crystal	case	theory	remark	result
CH₃NCHC(CH₂)OH adsorbate on a Ni/Si-terminated NiSi(010) slab (bulk axes b < a < c)	-	rev-vdW-DF2	-	ΔZPVE on adsorption 0.02 eV; net QTAIM charge on the adsorbate -1.37 e; adsorbate-induced work function change, one adsorbate per 1.16 nm² -0.93 eV; highest harmonic vibrational frequency of the adsorbate 3059 cm-1
(101) surface of α-cristobalite SiO₂ with 4.9 Q³ silanols per nm²	reaction O-AlMeCl* + H → O-AlCl* + CH4 (ligand's removal by a hydrogen atom; following O-H* + AlMe2Cl → O-AlMeCl* + CH4; the grafted Al is bonded to one O and one OH of the surface), 1.63 nm² cell	HSE06-D3(BJ)//r²SCAN+rVV10	-	calculated E_LUMO − E_HOMO of the thin slab before the step (surface states counted) 6.39 eV; vacuum-aligned highest occupied eigenvalue of the initial slab -7.99 eV; E_LUMO − E_vac of the slab before reaction -1.60 eV; calculated thin-slab band gap with surface states for the activated complex 2.10 eV; calculated gap between the highest occupied and lowest unoccupied levels of the reacted thin slab (surface states included, any gaseous product removed) 2.74 eV; post-reaction HOMO level of the slab relative to E_vac (any gaseous by-product removed) -5.38 eV
amorphous In-Ga-Zn-O (In:Ga:Zn = 2:3:1)	Zn atom (bonded to 5 O; 3.70 Å from the defect) at interstitial H (charge +1; as a hydroxyl; nearest metals Ga at 2.6 Å, Ga at 2.6 Å, In at 2.7 Å, Zn at 2.8 Å and Ga at 2.8 Å)	HSE06 on r²SCAN geometries	such values missed their lab check; a learned potential made the glass; includes a lasting rearrangement of the glass	C_Q(⁶⁷Zn) 18.5 MHz
Si(100)-(2×1), with one H on each dimer atom, then modified (added HCl: 5.1 per nm²)	recoil ejection of H from the surface, kick along the outward normal to the H atom, which has 1 H-Si bond to the surface and lies 1.55 Å below the highest atom, 1.18 nm² cell at 0 K, one trajectory after a recoil of 4.123 eV	r²SCAN molecular dynamics	-	ΔE_pot(t = 1.98 fs) 0.75 eV; ΔE_pot(t = 4.31 fs) 2.03 eV; ΔE_pot(t = 7.44 fs) 3.01 eV; ΔE_pot(t = 12.57 fs) 3.49 eV; ΔE_pot(t = 25.32 fs) 3.79 eV; ΔE_pot(t = 62.42 fs) 3.88 eV